Substitutional rhodium on the hafnium site (Rh_Hf) in hafnium trisulfide [P21/m, No. 11] (1 in 8) was studied in HSE06+D3(BJ) (remark: doubtful: it includes the strain energy of another functional's geometry), where its substitution energy equals 5.79 eV.